compound	case	functional	remark	segregation energy from its most stable site in bulk Ru (negative if bound) (most stable site) [eV]
N at the (10-11)[1-210] symmetric tilt grain boundary in hcp Ru	1.52 solute atoms per nm²	DFT-r2SCAN	this method missed its lab check	-0.69